Simulation summary

At the r2SCAN, harmonic level, V$_{2}$TiC$_{2}$ (No. 166) (element: C) shows a r2SCAN rms vibrational amplitude of C per Cartesian direction at 298 K of 0.057 angstrom.